DFT results

Compound  System  Method  Remark  Quadrupole coupling constant eQV_zz/h for titanium-47 [MHz]
wurtzite AlN  Ti_Al–S_N, charge +1, spin 1/2, about Cs symmetry, nucleus: Ti with 4 N at 1.91 to 2.38 Å and 1 S at 2.36 Å, part of the defect and with the most spin  PBEsol on HSE06 geometries  not checked against measurements  -27.4